## GaAl2P3 (P3m1)
PET-MAD-S 1.6 (machine-learned potential) results
remark: without LO-TO splitting
highest phonon wavenumber at q = 0 (without LO–TO splitting): 448 cm-1

## Cu3Au-type PdCu3
PET-OMat-S (machine-learned potential) results
remark: without LO-TO splitting
highest phonon wavenumber at q = 0 (without LO–TO splitting): 233 cm-1

## B1 VC
RPBE results
remark: without LO-TO splitting
highest phonon wavenumber at q = 0 (without LO–TO splitting): 525 cm-1

## Zr2CuSe4 (Fd-3m)
GFN1-xTB (tight binding) results
remark: without LO-TO splitting
highest phonon wavenumber at q = 0 (without LO–TO splitting): 249 cm-1

## HfO2 (P42/nmc), uniaxial strain ε = +3% along [100]
PET-OMAD-S (machine-learned potential) results
remark: without LO-TO splitting
highest phonon wavenumber at q = 0 (without LO–TO splitting): 647 cm-1
measured: unstrained HfO2 (monoclinic, P21/c): highest zone-centre phonon = 774 cm⁻¹ (highest Raman-active mode, Raman spectroscopy)

## Li6SbBi (R-3m), biaxially strained by +1% in the (0001) plane
DFT (PBEsol) results
remark: without LO-TO splitting
highest phonon wavenumber at q = 0 (without LO–TO splitting): 410 cm-1

## Ga3AlN3P (P3m1)
PET-MAD-S 1.6 (machine-learned potential) results
remark: without LO-TO splitting
highest phonon wavenumber at q = 0 (without LO–TO splitting): 779 cm-1

## InBAs2 (P-4m2), biaxially strained by +3% in the (001) plane
DFT (PBE) results
remark: without LO-TO splitting
highest phonon wavenumber at q = 0 (without LO–TO splitting): 540 cm-1